DFT results

We ran rev-vdW-DF2 on the (100) face of InAl₄Sb₅ (I-4m2, No. 119) (4.4 Å thick film) and found that its ionisation energy is 5.10 eV. We ran DFT-HSE06 on a slab cut parallel to the (001) plane of IrNiO₄ (~10 Å thick, indexed on the ordered crystal's axes, outermost O replaced by N) (remark: doubtful) and found that its ionisation energy is 6.11 eV. When the (010) face of Ba₂HgO₂Br₂ (C2/m, No. 12) (10.6 Å thick film) is calculated with mBEEF, the ionisation energy is 5.46 eV. We ran rMS-RPBEl on the (110) face of Cu₂HgSiS₂Se₂ (Fmm2, No. 42) (13.9 Å thick film) and found that its ionisation energy is 5.34 eV. When the (100) face of In₃Al₂P₄As (C2, No. 5) (9.1 Å thick film) is calculated with mTASK, the ionisation energy is 4.41 eV. When the (100) face of Ca₂PtO₄ (Pbam, No. 55) (8.6 Å thick film) is calculated with DFT-PBEsol, the ionisation energy is 4.12 eV. We ran EV93 on a sheet of BaSbSe2F (P21/c) (2 layers) and found that its ionisation energy is 5.20 eV. When the (10-11) surface of HfPt2O6 (P-31m) (12.5 Å film) is calculated with HISS, the ionisation energy is 7.75 eV. We ran DFT-HSE06 on the (111) face of cubic rubidium hexaiodopalladate(IV) (12.8 Å thick film) and found that its ionisation energy is 6.09 eV. We ran DFT-r2SCAN on the (110) face of BaGeP₂ (I-42d, No. 122) (5.1 Å thick film) and found that its ionisation energy is 4.27 eV. We ran rVV10 on a 2D sheet of PbSnS₂ (P2₁/c, No. 14) (3-layer) and found that its ionisation energy is 4.65 eV. When the (010) face of Cs₂TiF₄Cl₂ (C2/m, No. 12) (3.4 Å thick film) is calculated with DFT (LDA), the ionisation energy is 6.87 eV. We ran MS0 on the (100) surface of AgCuAl2Se4 (I-42m) (14.0 Å film) and found that its ionisation energy is 5.67 eV. When the (100) surface of Cs2MoOBr5 (I4mm) (7.5 Å film) is calculated with DFT-HSE06, the ionisation energy is 6.78 eV. We ran DFT-PBEsol on the (100) surface of FrCdP (P4/nmm) (9.0 Å film) and found that its ionisation energy is 3.00 eV. When a sheet of AlSe (P63mc) (4 layers) is calculated with DFT (LDA), the ionisation energy is 5.52 eV.